First-principles data

AbA/BcB/AbA/BaB/AbA-stacked 5-layer WS2, stacking listed bottom to top, anions in uppercase
functional: optB86b-vdW
remark: not checked against measurements
Δz between the facing atomic planes of layers 1 and 2 (bottom layer = 1): 3.067 angstrom
Δz between the facing atomic planes of layers 2 and 3 (bottom layer = 1): 3.066 angstrom
Δz between the facing atomic planes of layers 3 and 4 (bottom layer = 1): 3.075 angstrom
Δz between the facing atomic planes of layers 4 and 5 (bottom layer = 1): 3.076 angstrom

5-layer stack of WSe2 in AbA BaB AcA CaC AcA stacking, stacking listed bottom to top, anions in uppercase
functional: optB86b-vdW
remark: not checked against measurements
Δz between the facing atomic planes of layers 1 and 2 (bottom layer = 1): 3.188 angstrom
Δz between the facing atomic planes of layers 2 and 3 (bottom layer = 1): 3.199 angstrom
Δz between the facing atomic planes of layers 3 and 4 (bottom layer = 1): 3.189 angstrom
Δz between the facing atomic planes of layers 4 and 5 (bottom layer = 1): 3.189 angstrom

4-layer stack of BN in Ab Bc Cb Ba stacking, stacking listed bottom to top, anions in uppercase
functional: LDA
remark: not checked against measurements
Δz between the facing atomic planes of layers 1 and 2 (bottom layer = 1): 3.228 angstrom
Δz between the facing atomic planes of layers 2 and 3 (bottom layer = 1): 3.254 angstrom
Δz between the facing atomic planes of layers 3 and 4 (bottom layer = 1): 3.223 angstrom